Simulation summary

Task: estimate the hybrid DFT (HSE06) result for the H_i defect in Te2SO7 (Pmn21).
Answer: transition level above valence band (+1/-1) 3.43 eV and transition level below conduction band (+1/-1) 1.53 eV

Task: estimate the r2SCAN with HSE06 band edges result for the Zn_Ga defect in defect chalcopyrite zinc thiogallate (2b position, fractional coordinates 0, 0, 0.5, optimal growth conditions for forming the defect) (remark: further charges may be stable).
Answer: formation energy with Fermi level in mid gap 0.27 eV

Q: What does DFT (r2SCAN) give for the V_Al× defect in khatyrkite (copper dialuminide) (μ_Al at the Al-rich limit)?
A: The formation energy is 1.35 eV.

Q: What does r2SCAN+U+rVV10 give for the (013) facet of MnMoTeO6 (P21212) (outermost layer a half-occupied layer of O, subsurface a half-occupied layer of Te, O (out of MnO2), a half-occupied layer of O, Mo, a half-occupied layer of O, a half-occupied layer of O, a half-occupied layer of O, MnO (out of MnO2), a half-occupied layer of Te, MnO2, a half-occupied layer of O and Mo)?
A: The filled surface states above valence top is 0.21 eV, the empty surface states below conduction bottom is 0.25 eV and the tensile surface stress averaged over directions is 0.3 N/m.

Task: estimate the DFT (r2SCAN) result for the (0001) facet of Zr2Co3Ir (R-3m) (outermost layer 3 Co, subsurface Zr and, on the other side, outermost layer Zr, subsurface Ir).
Answer: mean surface energy 2.46 J/m² and mean tensile surface stress averaged over directions 2.4 N/m

Task: estimate the DFT (r2SCAN) result for a neutral O vacancy in Zr6ON (R32) (O-rich).
Answer: unrelaxed formation energy 6.31 eV and change of net moment 0.0 μB

Q: What does DD-RSH-CAM give for the V_S defect in ordered CaSe0.2S0.8 (C2/m) (4i Wyckoff site with reduced coordinates (0.4, 0, 0.1)) (remark: further charges may be stable)?
A: The transition level above valence band (+2/+1) is 2.00 eV, the transition level below conduction band (+2/+1) is 1.99 eV, the transition level above valence band (+1/0) is 3.04 eV and the transition level below conduction band (+1/0) is 0.96 eV.

Q: What does hybrid DFT (HSE06) give for the (01-12) surface of AuGaO2 (R-3m) (ending in O over AuGa, from the bulk band edges)?
A: The electron affinity is 4.39 eV.

Task: estimate the hybrid DFT (HSE06) result for the Ba_i defect in BaAl4S7 (Pmn21) (remark: further charges may be stable).
Answer: transition level above valence band (+2/+1) 3.22 eV, transition level below conduction band (+2/+1) 0.93 eV, transition level above valence band (+1/0) 3.47 eV and transition level below conduction band (+1/0) 0.68 eV

Q: What does DFT (r2SCAN) give for the (101) facet of Ti6In2N (P4/mmm) (outermost layer a half-occupied layer of Ti, subsurface TiIn)?
A: The surface energy is 2.06 J/m2.

Task: estimate the r2SCAN with HSE06 band edges result for Li on Ca's site in Ca2NF (Fd-3m) (remark: further charges may be stable).
Answer: emission width at 300 K (electron capture at charge 0) 0.49 eV

Task: estimate the DFT (r2SCAN) result for the (0001) facet of Fe3Ge2 (R-3m) (outermost layer 2 Ge, subsurface 3 Fe).
Answer: work function 5.08 eV

Q: What does r2SCAN with HSE06 band edges give for interstitial S in zinc-blende ZnS (F-43m)?
A: The zero phonon line (electron capture at charge +1) is 2.73 eV, the relaxation energy (electron capture at charge +1) is 0.36 eV, the mean phonon energy (electron capture at charge +1) is 38 meV, the lower bound on the Huang Rhys factor (electron capture at charge +1) is 9.4, the classical barrier to nonradiative capture (electron capture at charge +1) is 3.86 eV and the emission peak if radiative (electron capture at charge +1) is 2.36 eV.

Task: estimate the r2SCAN with HSE06 band edges result for the Nd_Sc defect in orthorhombic scandium tungstate (growth conditions giving the lowest defect formation energy).
Answer: formation energy with Fermi level at valence band top (charge 0) 0.74 eV

Q: What does r2SCAN with HSE06 band edges give for a vanadium dopant on a Mg site in CuMg2AlSe4 (I-42m) (remark: further charges may be stable)?
A: The unpaired electrons (charge +1) is 2 and the unpaired electrons (charge 0) is 3.

Q: What does r2SCAN+rVV10 with HSE06 band edges give for F on Se's site in CdZnSe2 (R3m) (site 3a at 0 0 0.62)?
A: The transition level above valence band (+1/-1) is 1.39 eV and the transition level below conduction band (+1/-1) is 0.34 eV.